Simulation summary

NiNbS₄ (space group P6̄m2), +1.2% biaxial strain parallel to (0001) / PBE+D3(BJ) / atomic volume 18.0 Å3/atom